DFT results

## tetragonal Bi2Hg2Os7Hf9 (P4mm, tetragonal)
r²SCAN+rVV10 results
magnetic moment: 0.00 μB/atom